Computed values

C14H4S12 in P-1, -1.2% biaxial strain in the (010) plane by rVV10 (remark: doubtful) -> reciprocal of the direction-averaged inverse hole effective mass 1.615 mₑ